DFT results

At the rev-vdW-DF2//r2SCAN+rVV10 level, the reaction Al(PMe3)* + PMe3(g) → Al(PMe3)2* at a top Al atom (originally bonded to 5 F) on AlF3 (amorphous) (in-plane supercell area: 1.39 nm2) (remark: not checked against measurements; a state may be metastable; one site of one small amorphous model) shows a reaction energy ΔE for taking up the ligand of -0.95 eV.
According to ωB97M-V//r2SCAN+rVV10, the reaction Al* + F* + HCl(g) → AlCl* + HF(g) at a top Al atom (originally bonded to 4 F and 2 O) on AlOF (amorphous) (restructured surface, 1.39 nm² supercell) (remark: not checked against measurements; one site of one small amorphous model) has a reaction energy ΔE for taking up the ligand of 0.18 eV.
According to r2SCAN+rVV10, the reaction Hf* + TMEDA(g) → Hf(TMEDA)* (TMEDA = tetramethylethylenediamine) at a top Hf atom (originally bonded to 4 O and 3 Cl) on surface-chlorinated monoclinic HfO2(-111) (Cl coverage: 9.2 atoms/nm²) (in-plane supercell area: 1.31 nm2) (remark: not checked against measurements; includes the strain of a crowded layer; may include a rearrangement of the surface) has a reaction energy ΔE for taking up the ligand of -1.88 eV.
According to ωB97M-V//r2SCAN+rVV10, the reaction Mg(hfac)* + Cl* + Hhfac(g) → Mg(hfac)2* + HCl(g) at a top Mg atom (originally bonded to 5 Cl) on MgCl2(10-14) facet (in-plane supercell area: 1.56 nm2) (remark: not checked against measurements) has a reaction energy ΔE for taking up the ligand of -0.39 eV.
According to ωB97M-V//r2SCAN+rVV10, the reaction Hf(py)* + pyridine(g) → Hf(py)2* (py = pyridine) at the added Hf atom (originally bonded to 6 F) on HfF4(100) + 1 HfF4 unit (in-plane supercell area: 1.52 nm2) (remark: not checked against measurements) has a reaction energy ΔE for taking up the ligand of -1.69 eV.
According to ωB97M-V//r2SCAN+rVV10, the reaction Al(HCOO)2* + HCOOH(g) → Al(HCOO)3* + H* (on O) at a top Al atom (originally bonded to 3 O) on bare α-Al2O3(0001) (1.37 nm² cell) (remark: not checked against measurements) has a reaction energy ΔE for taking up the ligand of -2.21 eV.
At the HSE06-D3(BJ)//r2SCAN+rVV10 level, the reaction Ga(HCOO)* + F* + HCOOH(g) → Ga(HCOO)2* + HF(g) at a top Ga atom (originally bonded to 5 F) on GaF3(01-12) at its fivefold site (in-plane supercell area: 2.01 nm2) (remark: not checked against measurements; a state may be metastable) shows a reaction energy ΔE for taking up the ligand of -0.20 eV.
At the HSE06-D3(BJ)//r2SCAN+rVV10 level, the reaction In(NMe2)2* + F* + Ga(NMe2)3(g) → In(NMe2)3* + GaF(NMe2)2(g) at a top In atom (originally bonded to 3 O and 3 F) on fluorinated (111) facet of bixbyite In2O3 carrying 3.4 F per square nanometre (in-plane supercell area: 1.78 nm2) (remark: not checked against measurements; a state may be metastable) shows a reaction energy ΔE for taking up the ligand of 0.64 eV.
According to HSE06-D3(BJ)//r2SCAN+rVV10, the reaction Hf* + F* + SiBr4(g) → HfBr* + SiFBr3(g) at a top Hf atom (originally bonded to 6 F) on HfF4(100) (1.52 nm² cell) (remark: not checked against measurements) has a reaction energy ΔE for taking up the ligand of -0.28 eV.
At the r2SCAN+rVV10 level, the reaction Ga(CH3COO)2* + CH3COOH(g) → Ga(CH3COO)3* + H* (on O) at a top Ga atom (originally bonded to 3 O) on clean β-Ga2O3(010) surface (in-plane supercell area: 1.37 nm2) (remark: not checked against measurements; a state may be metastable; the surface is metastable, as it has a lower form) shows a reaction energy ΔE for taking up the ligand of -2.04 eV.
According to rev-vdW-DF2//r2SCAN+rVV10, the reaction La(py)* + pyridine(g) → La(py)2* (py = pyridine) at a top La atom (originally bonded to 8 Cl) on LaCl3(10-10) facet (in-plane supercell area: 1.96 nm2) (remark: not checked against measurements; a state may be metastable) has a reaction energy ΔE for taking up the ligand of -0.43 eV.
At the HSE06-D3(BJ)//r2SCAN+rVV10 level, the reaction Zr* + F* + Hacac(g) → Zr(acac)* + HF(g) at a top Zr atom (originally bonded to already come out onto the surface, 6.4 Å from its site, and has 6 F) on fluorinated monoclinic ZrO2(-111), with 18.0 F per nm² (in a rebuilt form of the surface, 1.33 nm² cell) (remark: not checked against measurements; includes a rearrangement of the surface; the surface has many rebuilt forms, and lower ones may exist; the surface is metastable, as it has a lower form) shows a reaction energy ΔE for taking up the ligand of -1.02 eV.
According to RPBE//r2SCAN+rVV10, the reaction Sn* + Hacnac(g) → Sn(acnac)* + H* (on O) (acnac = 4-iminopent-2-en-2-olate) at a top Sn atom (originally bonded to 5 O) on clean SnO2(110) (rutile) (in-plane supercell area: 1.29 nm2) (remark: not checked against measurements; sensitive to the slab's thickness) has a reaction energy ΔE for taking up the ligand of -0.99 eV.
According to r2SCAN+rVV10, the reaction La* + F* + CH3COOH(g) → La(CH3COO)* + HF(g) at a top La atom (originally bonded to 9 F) on LaF3(0001) facet (in-plane supercell area: 1.33 nm2) (remark: not checked against measurements) has a reaction energy ΔE for taking up the ligand of -0.04 eV.
At the HSE06-D3(BJ)//r2SCAN+rVV10 level, the reaction Cu* + pyridine(g) → Cu(py)* (py = pyridine) at a top Cu atom (originally bonded to 4 Cl) on CuCl2(001) facet (in-plane supercell area: 1.67 nm2) (remark: not checked against measurements; a lower magnetic state may exist; a state may be metastable) shows a reaction energy ΔE for taking up the ligand of -0.26 eV.
According to HSE06-D3(BJ)//r2SCAN+rVV10, the reaction Sr* + F* + C2H6(g) → Sr(C2H5)* + HF(g) at a top Sr atom (originally bonded to 7 F) on SrF2(111) facet (in-plane supercell area: 1.29 nm2) (remark: not checked against measurements) has a reaction energy ΔE for taking up the ligand of 3.16 eV.